DFT results

Calculations on tetragonal MoPd8 in I4/mmm, no. 139 with DFT-r2SCAN yield an elastic constant (C11) of 309 GPa, an elastic constant (C12) of 118 GPa, an elastic constant (C13) of 174 GPa, an elastic constant (C33) of 258 GPa, an elastic constant (C44) of 97.4 GPa and an elastic constant (C66) of 42.9 GPa.